According to vdW-DF-C09, SrPtZn (P-6m2, #187) has a formation energy of -0.7 eV per atom.